chalcopyrite MgSiP2 by DFT-PBEsol -> bulk modulus K 76 GPa
SnGe6C [P3m1], under uniaxial strain of +2% in the [0001] direction by MS2 -> mean density of states in a window of roughly ±0.2 eV centred on EF 0.051 states/eV per atom